First-principles data

* Cd4Zn4S7Se (P3m1, trigonal): DFT-r2SCAN lattice constant a 3.992 Å, lattice constant c 26.45 Å
* CoCu5Sn6 (R-3, rhombohedral): DFT-r2SCAN lattice constant a 7.074 Å, lattice constant c 15.13 Å
* K4Na2AsBi (P-6m2, hexagonal), tellurium dopant on an arsenic site, site fraction 1/4: DFT-r2SCAN lattice constant a 5.584 Å, lattice constant c 10.98 Å, mean distance from the doped site to its 11 nearest neighbours 3.664 Å, change in volume per atom 3.349 %
* Ba2NiN2 (I4/mmm): DFT-HSE06 lattice constant a 4.097 Å, lattice constant c 12.81 Å, density 5.583 g/cm³, mean distance to the nearest neighbour 2.153 Å, shortest distance between two atoms 1.743 Å
* PdNi2Si2 (P4/mbm, tetragonal): DFT-r2SCAN lattice constant a 6.539 Å, lattice constant c 2.782 Å
* SiTe, gallium dopant on a silicon site in a sheet, site fraction 1/18: DFT-r2SCAN lattice constant a 3.848 Å, lattice constant b 4.073 Å, height between the outermost atoms 4.654 Å, mean distance from the doped site to its 4 nearest neighbours 2.522 Å, change in area per atom -0.082 %
* CaMg2Co9 (C2/m), Ag substituting for Mg, 1 in 6: DFT-PBEsol lattice constant a 8.353 Å, lattice constant b 4.823 Å, lattice constant c 8.221 Å, mean distance from the doped site to its 16 nearest neighbours 2.858 Å, change in volume per atom -0.089 %
* TaPd5Al (P4/mmm, tetragonal), niobium dopant on a tantalum site, site fraction 1/4: DFT-r2SCAN lattice constant a 3.985 Å, lattice constant c 6.869 Å, mean distance from the doped site to its 12 nearest neighbours 2.785 Å, change in volume per atom 0.038 %
* MgY3Ag4 (P4/mmm, tetragonal): DFT-r2SCAN lattice constant a 5.018 Å, lattice constant c 7.168 Å
* FeGa3 (P42/mnm), Os substituting for Fe, 1 in 8: DFT-r2SCAN lattice constant a 6.225 Å, lattice constant c 6.540 Å, mean distance from the doped site to its 9 nearest neighbours 2.529 Å, change in volume per atom 1.979 %
* Cu2CdGeS3Te (Cm), Pb substituting for Cu, 1 in 8: DFT-r2SCAN lattice constant a 8.125 Å, lattice constant b 8.022 Å, lattice constant c 6.813 Å, mean distance from the doped site to its 4 nearest neighbours 2.868 Å, change in volume per atom 4.541 %
* Ba2Pd6AuB (R-3m, rhombohedral), platinum dopant on a palladium site, site fraction 1/24: DFT-r2SCAN lattice constant a 5.889 Å, lattice constant c 19.96 Å, mean distance from the doped site to its nearest neighbour 2.062 Å, change in volume per atom 0.014 %
* SrMgPd5P2 (P4/mmm, tetragonal), arsenic dopant on a phosphorus site, site fraction 1/8: DFT-r2SCAN lattice constant a 4.189 Å, lattice constant c 8.456 Å, mean distance from the doped site to its 5 nearest neighbours 2.482 Å, change in volume per atom 0.992 %
* SnBi4S7 (P-3m1, trigonal), arsenic dopant on a sulfur site (site 2 of 4), site fraction 1/21: r²SCAN+rVV10 lattice constant a 4.024 Å, lattice constant c 22.08 Å, mean distance from the doped site to its 3 nearest neighbours 2.789 Å, change in volume per atom 0.002 %
* Fr2NbSeBr5 (I4mm, tetragonal): DFT-r2SCAN lattice constant a 7.728 Å, lattice constant c 11.17 Å
* beta-Ga2Se3, molybdenum dopant on a gallium site (site 1 of 2), site fraction 1/12: DFT-HSE06 lattice constant a 6.770 Å, lattice constant b 11.89 Å, lattice constant c 6.746 Å, mean distance from the doped site to its 4 nearest neighbours 2.437 Å, change in volume per atom 0.850 %
* SnGeSi2O8 (Pm, monoclinic): DFT-r2SCAN lattice constant a 4.354 Å, lattice constant b 2.863 Å, lattice constant c 8.863 Å, density 5.644 g/cm³, mean distance to the nearest neighbour 1.829 Å, mean distance from Sn to its 6 nearest neighbours 2.020 Å
* Hf6Zr2Mn (P-62m, hexagonal), tantalum dopant on a zirconium site, site fraction 1/6: DFT-r2SCAN lattice constant a 8.219 Å, lattice constant c 3.242 Å, mean distance from the doped site to its 11 nearest neighbours 3.066 Å, change in volume per atom -0.922 %
* Zn4STe3 (P3m1, trigonal), antimony dopant on a tellurium site (site 2 of 3), site fraction 1/12: DFT-r2SCAN lattice constant a 4.181 Å, lattice constant c 13.84 Å, mean distance from the doped site to its 4 nearest neighbours 2.576 Å, change in volume per atom -0.277 %
* LaYCrN4 (P21/m, monoclinic): DFT-r2SCAN lattice constant a 5.571 Å, lattice constant b 5.532 Å, lattice constant c 6.915 Å, density 5.509 g/cm³, mean distance to the nearest neighbour 1.932 Å, β of the conventional cell 108.2 °
* RuN2 (Pnnm), W substituting for Ru, 1 in 8: DFT-r2SCAN lattice constant a 4.032 Å, lattice constant b 4.923 Å, lattice constant c 2.737 Å, mean distance from the doped site to its 6 nearest neighbours 2.103 Å, change in volume per atom 0.803 %
* ScRhAu2 (P4/mmm): DFT-r2SCAN lattice constant a 3.956 Å, lattice constant c 4.228 Å
* Ta2O5 (Pmmn, orthorhombic), tin dopant on a tantalum site, 12.5% Sn-doped: DFT-r2SCAN lattice constant a 3.853 Å, lattice constant b 13.10 Å, lattice constant c 3.867 Å, mean distance from the doped site to its 6 nearest neighbours 2.048 Å, change in volume per atom 0.912 %
* SnGeO2 (P4/nmm, tetragonal), aluminum dopant on a tin site, site fraction 1/8: r²SCAN+rVV10 lattice constant a 3.658 Å, lattice constant c 9.044 Å, mean distance from the doped site to its 4 nearest neighbours 1.876 Å, change in volume per atom -1.665 %